{"compound": "beta-Si3N4", "system": "hydrogen interstitial (H_i), charge +1, C3 symmetry, local vibrational mode: the 3rd highest of 3, mostly of atoms other than the defect's H, 2-fold degenerate, in a phonon gap", "method": "HSE06 at r2SCAN's lattice", "remark": "its lab check passed, but had no case like this; may lie within the host's longitudinal optical band", "harmonic wavenumber [1/cm]": 771}